## SiO2 on the polar faces of GaN, N atom (bonded to 1 Si at 1.88 Å and 3 Ga at 1.91 to 1.97 Å; bonded to the added Si; 1.5 Å into the GaN from the interface at the Ga face (0001) of GaN) at a Ga dangling bond (backed by three N) with Si in place of the Ga (charge 0; 0.6 Å into the GaN from the interface at the Ga face (0001) of GaN) in a stack
HSE results
remark: one small model of the interface
intrinsic-atomic-orbital (IAO) charge of N (ground state): -0.90 e